Computed values

crystal & symmetry & case & method & remark & result & expt. \\
\hline
FrK3I4 & Cmmm & - & PBEsol & - & atomic volume 47.1 Å^3/atom & - \\
hcp Fe & P63/mmc & -1.5% biaxial strain in the (11-20) plane & PBEsol & - & min. optical phonon freq. at Γ (imag. as negative) 252.5 cm-1 & - \\
PtSiGe & Pmn21 & - & r2SCAN & - & atomic volume 16.8 Å^3/atom & - \\
Ag2GeTe3 & Imm2, orthorhombic & - & r2SCAN & - & min. optical phonon freq. at Γ (imag. as negative) 22.38 cm-1 & - \\
Na2SnTeO6 & R3 & - & PBEsol & doubtful: two programs disagree under PBEsol & hole conductivity effective mass (directional harmonic mean) 5.527 mₑ & - \\
ZnMoN2 & P63mc & - & r2SCAN & doubtful: so small a gap may close between the k-points & calculated E_gap 0.07 eV & - \\
chalcopyrite AlAgTe2 & - & - & TASK & - & calculated E_gap 2.56 eV & band gap = 2.27 eV (chalcopyrite, direct) \\
ZnSr2O2Br2 & C2/m, monoclinic & ε_biax = +1% in the (100) plane, all other strains zero & MGGAC & - & calculated E_gap 4.67 eV & - \\
K2TeCl4 & I4/mmm, tetragonal & - & vdW-DF2 & without LO-TO splitting & highest-frequency Γ mode without LO–TO splitting 233 cm-1 & - \\
B8 BaO & - & - & LDA & - & atomic volume 19.5 Å^3/atom & - \\
In2BNAs2 & Cm, monoclinic & - & r2SCAN & - & atomic volume 18.6 Å^3/atom & - \\
Co3RuSc2 & R-3m, rhombohedral & - & WC & - & magnetic moment 0.37 μB/atom & - \\
Sc2TeSe & P-6m2 & - & r2SCAN-L & - & atomic volume 23.0 Å^3/atom & - \\
Ni2PdCuGe2 & P4mm, tetragonal & - & HSE03 & - & atomic volume 13.4 Å^3/atom & - \\
Ti2WZrSi4 & Pm, monoclinic & - & AM05 & - & atomic volume 14.9 Å^3/atom & - \\
ordered LiIn0.5Ga0.5Se2 & I-4, tetragonal & at 4.5 gigapascals & PBEsol & - & atomic volume 22.1 Å^3/atom & - \\